Simulation summary

tetragonal ScMnNi2 (P4/mmm) by r2SCAN → bulk modulus B 127 GPa
orthorhombic CoTe2 (Pnnm) by r2SCAN → bulk modulus B 75 GPa
tetragonal Li2SiSb (P4/mmm) by r2SCAN → bulk modulus B 48 GPa
orthorhombic Y15Bi4Mg5AsSe15 (Pmm2) by r2SCAN+rVV10 → bulk modulus B 73 GPa